First-principles data

Q: What does r2SCAN on PBEsol geometries give for randomly placed Zn atoms on Si sites in TiSi2 in Fddd (11.9 per 100 lattice sites, or 18% of the Si sites)?
A: The density of states at the Fermi level is 0.53 states/(eV atom).